Calculated properties

At the DFT (r2SCAN) level, ZnCs2Cl3F2 (Amm2) shows a unit-cell parameter a of 4.296 Å, a lattice parameter b of 9.436 Å, a lattice constant c of 10.76 Å, a crystallographic density D_x of 3.620 g/cm3, an average nearest-neighbor distance of 2.397 Å and a smallest first-neighbour distance of zinc of 1.934 Å.
At the PET-OMat-S (machine-learned potential) level, Pb3STe2 (P-3m1) shows a formation enthalpy of -0.44 eV/atom.
At the DFT (r2SCAN) level, InCd3 (Pm-3m) ((001) in-plane biaxial strain of +0.8%) (remark: doubtful) shows a strain energy of 0.027 meV per atom.
At the vdW-DF-cx level, Pb5Se5O (C2/m) shows a D(E) averaged from about 0.4 eV below to about 0.4 eV above E_F of 0.477 states/eV per atom.